Computed values

Sc3Hf2N4 [R-3m, rhombohedral] by PET-OMAD-S (machine-learned potential) (remark: without LO-TO splitting) -> maximum zone-center phonon frequency (no LO-TO splitting) 579 cm⁻¹
BeHgZn2Se4 [R3m, rhombohedral], uniaxial strain ε = +3% along [0001] by HSEsol -> calculated direct gap Eg,dir 0.972 eV